The (100) surface of Mg2ZrRh (space group I4/mmm) (8.6 Å film) was studied in r2SCAN, where its density of states within about 0.2 eV of the Fermi level equals 0.726 states/eV per atom.